Computed values

formula & space group & case & functional & remark & result \\
\hline
indium gallium nitride In₃GaN₄ & P-4m2 & V_In⁰ center (site 2 of 2), 32-atom simulation cell & PBEsol & doubtful: the moment doesn't fit the electron count, so bands are partly filled on this k-mesh & calculated ε(lowest unoccupied) − ε(highest occupied) 0.000 eV \\
Al2MnWO8 & Cmmm & neutral O vacancy (next to 1 Al, 1 Mn and 1 W), 48-atom cell & HSE06 & - & calculated ε(lowest unoccupied) − ε(highest occupied) 1.425 eV; total spin moment m_s of the cell 12 Bohr magnetons; largest local spin magnetic moment μ_spin 3.671 Bohr magnetons \\
Sn2Ge7Si7 & Pm & Pb substituting for Sn (next to 3 Ge and 1 Si), 1 in 4 & rMS-RPBEl & - & calculated ε(lowest unoccupied) − ε(highest occupied) 0.000 eV \\
In₅Ga₂P₃As₄ & Cm & V_In⁰ center (site 2 of 5), 42-atom simulation cell & r2SCANh & - & calculated ε(lowest unoccupied) − ε(highest occupied) 0.000 eV; total spin moment m_s of the cell 1 Bohr magnetons; largest local spin magnetic moment μ_spin 0.105 Bohr magnetons \\
vanadium(IV) oxyfluoride (VOF₂) & Pnn2 & - & HSE06 & - & calculated ε(lowest unoccupied) − ε(highest occupied) 3.414 eV; largest local spin magnetic moment μ_spin 0.823 Bohr magnetons \\
MoO3-II & P21/m & Gd substituting for Mo, 1 in 8 & r2SCAN+rVV10 & - & calculated ε(lowest unoccupied) − ε(highest occupied) 1.354 eV \\
cadmium mercury zinc telluride Cd₂Hg₃Zn₃Te₈ & P-4 & Sb_Zn center (site 2 of 2), 1 out of 6 & WC & - & calculated ε(lowest unoccupied) − ε(highest occupied) 0.000 eV \\
rubidium lithium vanadium sulfide Rb₂LiVS₄ & Fddd & Ti_V center, 1 out of 4 & HSE06 & - & calculated ε(lowest unoccupied) − ε(highest occupied) 0.000 eV \\
In₄NAs₃ & P2₁ & V_In⁰ center (site 4 of 4), 32-atom simulation cell & HSE06 & - & calculated ε(lowest unoccupied) − ε(highest occupied) 0.000 eV \\
lithium calcium germanide Li₂CaGe & Fm-3m & Cd_Li center, 1 out of 32 & r2SCAN+SOC & - & calculated ε(lowest unoccupied) − ε(highest occupied) 0.000 eV \\
niobium trisulphide-I & P-1 & Ag_Nb center (site 2 of 2), 1 out of 8 & r2SCAN+rVV10 & - & calculated ε(lowest unoccupied) − ε(highest occupied) 0.197 eV \\
iron disilicide (FeSi₂) & Cmce & Mn_Fe center (site 1 of 2), 1 out of 8 & RS-DDH & - & calculated ε(lowest unoccupied) − ε(highest occupied) 0.695 eV; total spin moment m_s of the cell 1 Bohr magnetons; largest local spin magnetic moment μ_spin 1.355 Bohr magnetons \\
chalcopyrite cadmium germanium diarsenide & I-42d & Sc_Cd center, 1 out of 10 & LDA & - & calculated ε(lowest unoccupied) − ε(highest occupied) 0.000 eV \\
In₄Se₃S & Imm2 & Inᵢ⁰ center, 32-atom simulation cell & EV93 & - & calculated ε(lowest unoccupied) − ε(highest occupied) 0.000 eV \\
CdHg₆SeTe₆ & Imm2 & - & r2SCAN+D4 & - & calculated ε(lowest unoccupied) − ε(highest occupied) 0.000 eV \\
tantalum iridium oxide TaIrO₄ & C2/m & V_Ta⁰ center, 48-atom simulation cell & r2SCAN & - & calculated ε(lowest unoccupied) − ε(highest occupied) 0.024 eV \\